DFT results

| Crystal | Space group | Case | Method | Remark | Result |
|---|---|---|---|---|---|
| Ag_i in amorphous As₂Se₃ | - | charge +1, mean over cells' lowest sites | r2SCAN | this method missed its lab check; a learned potential made the glass; the guest binds to a flaw of the glass in some cells | nearest-neighbour distance from Ag 2.58 Å |
| Ni (nickel) | Fm3̄m, no. 225 | substitutional Ag on the Ni site at the 1/2⟨110⟩ edge dislocation, Burgers vector 1/2⟨110⟩, line along ⟨112⟩, glide plane (111), one defect per 8.7 Å of line | RPBE | - | d_NN(Ag) in the bulk 2.59 Å; q_Löwdin(Ag), bulk 0.32 e; Hirshfeld magnetic moment of Ag in the bulk 0.02 μ_B |